Mg2NF in R-3m, no. 166
functional: r²SCAN
electron effective mass in the ab plane: 0.39 m₀
electron m* (∥ c): 0.26 m₀

SrCu2(SeO3)2Cl2 in P2_1, no. 4
functional: r²SCAN
electron mass parallel to the a-axis: 3.0 m₀
electron effective mass along b: 4.6 m₀

AgZn(SeO4)2 in C2/m, no. 12
functional: r²SCAN
effective mass of conduction electrons along a direction inclined 12° to the reciprocal lattice vector a*: 2.6 m₀
electron effective mass along b: 4.8 m₀
effective electron mass at 12° to the c direction: 5.8 m₀

KAuSe in Cmcm, no. 63
functional: r²SCAN+rVV10
electron m* (∥ c): 0.32 m₀
electron effective mass along b: 0.42 m₀
electron mass parallel to the a-axis: 0.91 m₀

C6H18Cl2N2O2Zn in P2_1, no. 4
functional: r²SCAN+rVV10
electron m* (∥ c): 0.54 m₀
electron effective mass along b: 0.64 m₀
electron effective mass perpendicular to the bc plane: 0.69 m₀

Li4CuAt5 in R3m
functional: r²SCAN+rVV10
electron effective mass in the ab plane: 0.17 m₀
electron m* (∥ c): 0.74 m₀

Na2PbVCl8 in P2/m
functional: r²SCAN+U+rVV10
me* along [101]: 0.28 m₀
electron effective mass along b: 0.68 m₀

CsAgSeBr6 in P312, no. 149
functional: r²SCAN+rVV10
electron effective mass in the ab plane: 9.3 m₀
electron m* (∥ c): 4.3 m₀

Cs2GeF4 in P21/m
functional: r²SCAN
electron effective mass along b: 0.98 m₀
effective mass of conduction electrons along a direction inclined 13° to the reciprocal lattice vector a*: 3.0 m₀
effective electron mass at 13° to the c direction: 8.1 m₀

Na3POS3 in Cmc21
functional: r²SCAN
electron effective mass along b: 0.46 m₀
electron mass parallel to the a-axis: 0.47 m₀
electron m* (∥ c): 2.2 m₀

Rb2IrH7 in C2/c
functional: r²SCAN
electron effective mass at 6° from [10−1]: 0.80 m₀
electron effective mass along b: 1.2 m₀
electron effective mass at 9° from [101]: 1.3 m₀

Y5O4(TeO3)2Br3 in C2/m, no. 12
functional: r²SCAN
electron effective mass along b: 0.48 m₀
me* (2° from c*): 1.4 m₀
effective mass of electrons at an angle of 2° to the crystallographic a axis: 21 m₀

Cs2HgWCl6 in R-3m, no. 166
functional: r²SCAN+U+rVV10
electron effective mass in the ab plane: 28 m₀

Pb2US4Br in C2/m
functional: r²SCAN+rVV10
electron mass parallel to the a-axis: 4.8 m₀
electron effective mass along b: 14 m₀

Ta3SIBr6 in P3m1, no. 156
functional: r²SCAN+rVV10
electron effective mass in the ab plane: 8.9 m₀
electron m* (∥ c): 1.3 m₀

Tl3MnV2F9 in P-3m1, no. 164
functional: r²SCAN+U
electron effective mass in the ab plane: 0.47 m₀
electron m* (∥ c): 0.46 m₀

Na4YSc3Se8 in R-3m, no. 166
functional: r²SCAN
electron effective mass in the ab plane: 0.70 m₀
electron m* (∥ c): 1.3 m₀

Li3Mg2MoO6 in C2/m, no. 12
functional: r²SCAN+U
electron mass parallel to the a-axis: 1.9 m₀
electron effective mass perpendicular to the ab plane: 23 m₀
electron effective mass along b: 38 m₀

Rb3AlCl6 in P2_1/c, no. 14
functional: r²SCAN+rVV10
electron effective mass along b: 0.43 m₀
electron effective mass at 25° from [101]: 0.44 m₀
electron effective mass at 11° from [10−1]: 0.47 m₀

C8H30N4O12P4 in P-1
functional: r²SCAN+rVV10
electron mass parallel to the a-axis: 0.95 m₀
me* (7° from c*): 1.4 m₀
electron effective mass at 9° from the b axis: 10 m₀

Tl2HgUS4 in P2/m, no. 10
functional: r²SCAN+rVV10
electron effective mass along b: 1.2 m₀
electron m* (∥ c): 1.8 m₀

Dy2NpN4 in Pbam
functional: r²SCAN
electron m* (∥ c): 0.87 m₀
electron mass parallel to the a-axis: 0.90 m₀
electron effective mass along b: 8.7 m₀

K3Na2InO4 in P2_1/c, no. 14
functional: r²SCAN
effective electron mass at 17° to the c direction: 0.41 m₀
conduction-band effective mass normal to that direction: 0.42 m₀

RbSCl3 in P-1, no. 2
functional: r²SCAN+rVV10
electron effective mass at 16° from [110]: 1.2 m₀
electron effective mass at 9° from [1−11]: 17 m₀
electron effective mass at 15° from [011]: 19 m₀

WMo3Te2Se6 in P-6m2, no. 187
functional: r²SCAN+rVV10
electron effective mass in the ab plane: 0.52 m₀

Sr5Cr3O12F in P6_3, no. 173
functional: r²SCAN+U
electron effective mass in the ab plane: 14 m₀
electron m* (∥ c): 11 m₀

Mn2Fe3W(PO4)6 in R3, no. 146
functional: r²SCAN+U
electron effective mass in the ab plane: 24 m₀
electron m* (∥ c): 15 m₀

C24H46Cl2P2Pt in P-1, no. 2
functional: r²SCAN+rVV10
me* at 7° from the (010) plane normal: 11 m₀
effective mass of electrons at an angle of 7° to the crystallographic a axis: 26 m₀

GaGeBr in Cmcm, no. 63
functional: r²SCAN+rVV10
electron mass parallel to the a-axis: 0.063 m₀
electron m* (∥ c): 0.17 m₀
electron effective mass along b: 0.36 m₀

YAc3P2N6 in P-3m1
functional: r²SCAN
electron effective mass in the ab plane: 0.75 m₀
electron m* (∥ c): 0.74 m₀

K4In2Si8O21 in P21/c
functional: r²SCAN
me* (3° from c*): 0.52 m₀
electron effective mass along b: 0.53 m₀
effective mass of electrons at an angle of 3° to the crystallographic a axis: 0.56 m₀

InSe3 in P1, no. 1
functional: r²SCAN+rVV10
me* (5° from c*): 0.20 m₀
electron effective mass at 25° from [1−10]: 0.43 m₀
electron effective mass at 7° from [110]: 0.62 m₀